First-principles data

[rev-vdW-DF2] PbSnO₂ [P2₁/m, No. 11], two-dimensional (2D) nanosheet, 2L: E_vac − E_CBM = 3.01 eV